We ran HSE06 on an As vacancy close to the interface between Al$_2$O$_3$ and the As-terminated In$_{0.5}$Ga$_{0.5}$As(001) surface (1.1 Å into the In0.5Ga0.5As from interface 1, the upper As-terminated (001) face of In0.5Ga0.5As against Al2O3, at a site bonded to 1 Al + 1 Ga + 1 In) (remark: one site in one model; one charge is only metastable; not converged with the cell's size; this method missed its lab check) and found that its thermodynamic charge transition level ε(+3/+2) referenced to the In$_{0.5}$Ga$_{0.5}$As valence band maximum is 0.54 eV, its E$_c$ − E(+3/+2), In$_{0.5}$Ga$_{0.5}$As is -0.02 eV, its +3/+2 trap level above the valence band edge of amorphous Al$_2$O$_3$ is 4.61 eV, its E$_c$ − E(+3/+2), amorphous Al$_2$O$_3$ is 0.82 eV, its thermodynamic charge transition level ε(+2/+1) referenced to the In$_{0.5}$Ga$_{0.5}$As valence band maximum is -0.21 eV and its E$_c$ − E(+2/+1), In$_{0.5}$Ga$_{0.5}$As is 0.73 eV.